First-principles data

Ba2Pd2In (C2/c), (11-1) surface by r2SCAN -> surface energy σ 0.59 J m-2